Within r2SCAN, interstitial Ga in 4H-SiC in P63mc (in the lowest form on its migration path) (remark: a rival form or path lies close; not checked against measurements) is found to have a lowest eigenvalue of the elastic dipole tensor in charge state +1, with the Fermi level at the VBM (positive for lattice expansion) of 18.8 eV, a middle eigenvalue of the elastic dipole tensor, charge state +1, EF at the valence band maximum (positive for lattice expansion) of 19.2 eV and an elastic dipole tensor, max. principal value (q = +1, EF at VBM, > 0 for expansion) of 26.2 eV.